DFT results

Ga_Si substitutional defect near the Si3N4/Al0.25Ga0.75N interface, polar-face model, 5.6 Å inside a-Si3N4, from interface 1, the metal face (0001) of Al0.25Ga0.75N against Si3N4, at a 4-fold N-coordinated site by r2SCAN (remark: one site in one model; the same calculation in HSE06 missed its lab check) => ε(0/-1) − E_VBM, Al0.25Ga0.75N 1.13 eV
H_i at the SiO2/Al0.25Ga0.75N interface for both polarities of Al0.25Ga0.75N, Al0.25Ga0.75N(0001) metal face/a-SiO2 interface 1, 1.5 Å into the SiO2, coordinated to 1 O at q = +1, to 1 Ga at q = -1 by HSE06 (remark: one site in one model; this method missed its lab check) => ε(+1/-1) − E_VBM, Al0.25Ga0.75N 2.55 eV, thermodynamic transition level (+1/-1), energy below the conduction band edge of Al0.25Ga0.75N 1.17 eV, thermodynamic transition level ε(+1/-1) relative to the valence band maximum of amorphous SiO2 3.54 eV, E_CBM(a-SiO2) − ε(+1/-1) 3.93 eV